Pb2O3 (space group P21/c), +3.6% uniaxial strain along [100], other dimensions held by DFT-PBEsol -> orientationally averaged effective hole mass (harmonic average) 2.713 m₀, strain energy E_s 7.630 meV/atom, uniaxial stress (tension positive) 4.449 GPa
KV₄Co₃O₁₂ (space group R-3) by PBE+U -> ΔE_f -2.02 eV/atom
AuScTe₂ (space group P-6m2), at 2 GPa by DFT (LDA) -> average DOS within approximately ±0.4 eV of the Fermi level 0.432 states/eV per atom
Ga₅P₃As₂ (space group I-4m2) by DFT-PBE -> atomic volume 22.0 Å³ per atom
WZrS₂Te₂ (space group P-6m2) by rVV10 -> ΔE_f -0.61 eV/atom
RuCo₂PtSi₈ (space group P4/mmm) by SCAN -> average DOS within approximately ±0.4 eV of the Fermi level 0.311 states/eV per atom
MgCdCo4O6 (space group P3m1), +1.5% biaxial strain in the (0001) plane by DFT-PBE -> maximum local spin moment 2.553 μ_B, strain energy E_s 3.013 meV/atom, mean in-plane normal stress in the tension-positive convention 2.502 GPa
Ti₂NbN₃ (space group Immm) by PW91 -> atomic volume 10.1 Å³ per atom